DFT results

| Formula | Symmetry | experimental value | Functional | Calculated band gap [eV] |
|---|---|---|---|---|
| NaLiTe | #62 | - | DFT-r2SCAN | 3.1 |
| chalcopyrite CuAlTe2 | - | band gap 2.06 eV (approximate) | an optimally tuned hybrid with spin-orbit coupling | 2.1 |